Calculated properties

With DFT (PBE), we obtain for zinc-blende GaAs (F-43m) an energy per atom referenced to the NiAs-type structure of -352.8 meV atom⁻¹. Calculations on ScBiTi2O6 (No. 146) with MACE-MPA-0 (machine-learned potential) yield a Hill-averaged shear modulus GH of 42.73 GPa, a Hill Young's modulus EH of 117.5 GPa, an elastic modulus C11 of 224.0 GPa, an elastic modulus C12 of 133.8 GPa, an elastic modulus C13 of 127.7 GPa and an elastic modulus C33 of 188.1 GPa. With revPBE, we obtain for Ni2SnBi (No. 187) (in the unit cell of Cu2SnBi) (remark: doubtful) a mean Fermi velocity ⟨vF⟩ of 5.939 10⁵ m/s. Calculations on LiNa2CuSe2 (No. 187) (+0.5% isotropic strain within the (0001) plane) with PBEsol0 yield a computed bandgap energy of 2.15 eV.